DFT results

Compound  Space group  Case  Theory  Remark  Result
Ni2Si  Pnma  solute Sc atoms, rich limits from the elemental reference phases or the onset of spontaneous vacancy formation, neglecting secondary compound phases  r²SCAN  this method missed its lab check  equilibrium activation energy Q for diffusion via Ni vacancies in the Ni-rich limit, measured from its lowest-energy site 4.15 eV; equilibrium activation energy for diffusion by the Ni vacancy mechanism, relative to its most stable site (Si-rich limit) 1.93 eV
Ni2Al3  P-3m1  dissolved Pd, rich limits set by the pure elements or spontaneous vacancies, ignoring other compounds  PBEsol on r2SCAN geometries  the same calculation in r2SCAN missed its lab check; this route is in doubt  equilibrium activation energy Q for diffusion via Ni vacancies in the Ni-rich limit, measured from its lowest-energy site 4.52 eV; equilibrium activation energy for diffusion by the Al vacancy mechanism, relative to its most stable site (Ni-rich limit) 3.01 eV; equilibrium activation energy for diffusion by the Ni vacancy mechanism, relative to its most stable site (Al-rich limit) 2.97 eV; equilibrium activation energy Q for diffusion via Al vacancies in the Al-rich limit, measured from its lowest-energy site 6.63 eV